Calculated properties

Calculations on the tetragonal Ag2 Al1 Cu1(110) surface in P4mm (d_slab = 8.5 Å) with vdW-DF3-opt2 (remark: doubtful: it includes the strain energy of another functional's geometry) yield a surface energy of 1.22 J/m².

Calculations on the trigonal Al1 Ga3 P1 Sb3(11-20) surface in P3m1 (d_slab = 6.3 Å) with SevenNet-l3i5 (machine-learned potential) yield a surface energy of 0.42 J/m².